Simulation summary

## CsCa(CN)3 (space group Fm-3m)
r²SCAN+rVV10 results
magnetization M: 0.0 μB per atom

## NiIn2 (space group Fm-3m)
r²SCAN+rVV10 results
magnetization M: 0.0 μB per atom

## ScZrPt (space group P4/nmm)
r2SCAN meta-GGA results
magnetization M: 0.0 μB per atom

## La2ThN3 (space group P-3m1)
DFT (PBE) results
magnetization M: 0.0 μB per atom

## CsRuAs (space group P4/nmm)
DFT (PBE) results
magnetization M: 0.0 μB per atom

## Lu2BeO4 (space group Pnma)
r2SCAN meta-GGA results
magnetization M: 0.0 μB per atom

## Ti2WAl2C4 (space group P6_3/mmc)
r2SCAN meta-GGA results
magnetization M: 0.0 μB per atom

## NpOBr (space group P4/nmm)
r2SCAN meta-GGA results
magnetization M: 0.0 μB per atom